Computed values

calcium copper tin oxide (CaCu3Sn4O12) (#204), neutral vacant Cu site (VCu), supercell size: 40 atoms / r²SCAN / avg. 1NN radial relaxation around the defect (+ outward, − inward): 0.213 angstrom / maximum displacement of a host atom from its unrelaxed position: 0.270 angstrom
magnesium zirconium titanium oxide (MgZrTiO5) (#12), (001) slab, slab thickness = 10.2 Å / PBEsol / EA: 3.80 eV
vanadium tungsten cobalt germanide (V3WCo4Ge4) (#6) / r2SCAN+rVV10 / formation energy: -0.19 eV/atom
MgCdHg8S8Se2 (C2) / r²SCAN / cell volume per atom: 26.4 Å³ per atom